Computed values

the elementary step Pt(cod)(ads) → Pt(ads) + cod(ads) on Pt(111) (cod: 1,5-cyclooctadiene) was studied in rev-vdW-DF2 (remark: a much lower path may exist; DFT didn't follow the whole path), where its Pt-C distance in the transition state (breaking bond) equals 2.71 Å, its magnitude of the transition state's imaginary frequency (rigid slab) equals 120 cm-1, its net Bader charge on the adsorbate in the transition state equals 0.19 e and its zero-point correction to the forward barrier equals -0.13 eV.